With hybrid DFT (HSE06), we obtain for Zr_Hf-Zr_Hf in m-HfO2 (charge -1, spin 1/2, about C1 symmetry, nucleus: Hf with 7 O at 2.05 to 2.24 Å, 3.43 Å from the atom with the most spin) an integrated spin magnetization in the atom's Voronoi volume of 0.020 electrons, a s-orbital spin population in the atom's PAW sphere of 0.001 electrons and an integrated d spin density inside the atomic PAW sphere of 0.019 electrons.